interstitial O atom near the interface of a HfO₂ layer on Ge(001), 5.9 Å into the amorphous HfO2 from interface 1, the upper (001) face of Ge against HfO2, bonded to 3 Hf + 1 O at charge 0, bonded to 3 Hf at charge -2; TASK (remark: one site in one model; a metastable level in HSE06; the same calculation in HSE06 missed its lab check); thermodynamic transition level ε(0/-1) relative to the Ge valence band maximum: 0.17 eV
gaseous IrCp(CO)(NCMe), name: (acetonitrile)(carbonyl)(cyclopentadienyl)iridium; ωB97M-V//ωB97X-D3(BJ) (remark: not checked against measurements); vertical ionization energy: 7.44 eV; adiabatic ionization energy (rearranged cation): 6.10 eV; vertical photodetachment energy of the anion: 2.22 eV
amorphous mixed oxide of indium, gallium and zinc in the atomic proportions 3:2:1, O atom (neighbours In at 2.10 Å (which has 6 O), In at 2.18 Å (6 O), In at 2.19 Å (5 O), In at 2.64 Å (6 O)), defect-free, quenched sample 8, 1 eV broadening, energy scale calibrated to ZnO's measured peak; r2SCAN with a full core hole (remark: not checked against measurements; a learned potential made the glass); O K-edge σ_abs at peak 1 of 2: 1.09 Mb; O K-edge XAS intensity at the top of peak 2 of 2 (as a cross section): 0.68 Mb
amorphous mixed oxide of indium, gallium and zinc in the atomic proportions 1:1:2, O atom (bonded to 2 Ga and 1 Zn; 3.02 Å from the defect) at interstitial H (charge -1; as a hydroxyl; nearest metals Zn at 2.5 Å, Ga at 2.5 Å, Zn at 2.6 Å, Ga at 2.7 Å and Zn at 2.8 Å); LAK on r2SCAN geometries (remark: such values missed their lab check; a learned potential made the glass; metals trap two of the electrons, and in HSE06 such forms are almost never as stable as charge +1; includes a lasting rearrangement of the glass); ¹⁷O QCC (C_Q): 3.41 MHz
amorphous Ga-Zn-O with Ga:Zn = 1:1, Zn atom (bonded to 4 O at 1.95 to 2.05 Å) (the higher in coupling of 2 such), defect-free, quenched sample 5; HSE06 on r2SCAN geometries (remark: such values missed their lab check; a learned potential made the glass); ⁶⁷Zn NMR quadrupolar coupling parameter C_Q: 15.3 MHz
product complex of the gas-phase protolysis Sc(Me-amd)3 + HI → Sc(Me-amd)2I + HMe-amd, singlet; HMe-amd: N,N'-dimethylacetamidine, Me-amd: N,N'-dimethylacetamidinate; ωB97X-D3(BJ); r(H–N) for the bond made in the reaction: 1.02 Å; H-N Mayer bond order (bond formed by the reaction): 0.91
amorphous mixed oxide of indium, gallium and zinc in the atomic proportions 2:3:1, In atom (bonded to 6 O; 3.68 Å from the defect) at interstitial H (charge -1; as H on metal; nearest metals Ga at 1.9 Å, Ga at 2.0 Å, In at 2.0 Å, Zn at 2.6 Å and In at 3.3 Å); LAK on r2SCAN geometries (remark: such values missed their lab check, which had only other elements; a learned potential made the glass; usually not the lowest form at this charge); ¹¹⁵In NMR quadrupolar coupling parameter C_Q: 102 MHz
a single Sb adatom on α-cristobalite SiO2(101) with 2.4 OSiMe3 and 2.4 OH per nm², unreacted with the surface; HSE06+D3(BJ)//r2SCAN+rVV10 (remark: the same calculation in r2SCAN+rVV10 missed its lab check; an atom lies within the surface); adatom binding energy Eb, free-atom reference (positive = bound): 0.38 eV
rocksalt-structured AlN with 4.17% of its cation sites taken by Be and 4.17% by Zr, stress-free, one quasi-random Al44Be2Zr2N48 cell; r2SCAN+rVV10; mean qB(Al): 2.54 e; mean qB(Zr): 2.38 e; mean qB(Be): 1.74 e; mean qB(N): -2.50 e
gas-phase formation of MoBr₃Cl and BBrCl₂ from MoBr₄ and BCl₃ via ligand exchange; ωB97M-V//ωB97X-D3(BJ) (remark: not checked against measurements; one step's saddle wasn't found in DFT); enthalpy of the transition state at 298 K relative to the separated reactants for step 2 of 2 on the triplet pathway: 18.5 kJ/mol
β-Ga₂O₃, complex of a F atom occupying an O lattice site and a Zn atom occupying a Ga lattice site (FO–ZnGa), charge +1, spin 1/2, on the Ga site with 4 O at a mean 1.84 Å and the O site with 3 Ga at a mean 1.91 Å, about C1 symmetry, nucleus: Zn with 3 O at 1.86 to 1.96 Å and 1 F at 2.02 Å, part of the defect, 1.96 Å from the atom with the most spin; r2SCAN on HSE06 geometries; integrated spin magnetization in the atom's Voronoi volume: 0.007 electrons
atomic Br adsorbed on Si-terminated Mo3Si(110) precovered with 17.7 Si per nm², 1.35 nm² cell; optB88-vdW//rev-vdW-DF2 (remark: the same calculation in rev-vdW-DF2 missed its lab check on clean surfaces; the search may have missed a lower arrangement of the layer); Ead (negative = bound): -3.01 eV; adsorption energy difference from the bare surface (positive if weaker): -0.08 eV
pristine (111) facet of Ir, ordered monolayer of the alkyne C10H18 (R-C≡CH → RCC* + ½ H2, R = octyl), 5.24 molecules per nm², 1 per cell; BEEF-vdW on rev-vdW-DF2 geometries (remark: not checked against measurements); bare-substrate work function: 5.72 eV
β-Si3N4 [P63/m], Al on Si's site next to Ti on Si's site, charge 0, spin 1/2, about C1 symmetry, nucleus: Ti with 4 N at 1.83 to 1.89 Å, part of the defect, 4.48 Å from the atom with the most spin; PBEsol on HSE06 geometries (remark: not checked against measurements); CQ(⁴⁷Ti): -21.9 MHz
(2×1) phase of H-covered Si(001), band of the bend of GeH bonded to three Si (2 modes per cell) at the reacting site after the step H* + H* → H2(g) (with one atom from each of two neighbouring top atoms that aren't dimerised (SiH-H and GeH-H); each site atom also has an outer H), 2.4 nm² cell; DFT-PBEsol (remark: not checked against measurements; the product may have lower forms); IR band intensity per simulation cell (electric field along the surface normal): 0.2 km/mol
amorphous In-Zn-O with In:Zn = 1:2, O atom (bonded to 2 In and 2 Zn; 3.80 Å from the defect) at interstitial H (charge +1; as a hydroxyl; nearest metals Zn at 2.5 Å, In at 2.6 Å, Zn at 2.6 Å, Zn at 2.6 Å and In at 3.0 Å); DFT (r2SCAN) (remark: not checked against measurements; a learned potential made the glass; includes a lasting rearrangement of the glass; without the cell's charged background, about 0.2 eV higher per unit of positive charge; with the core hole its sign may differ); initial-state contribution to the O 1s binding energy shift from the average over O atoms in the defect-free film: 0.01 eV; initial-state ΔBE(O 1s) vs. the same atom without the defect: 0.35 eV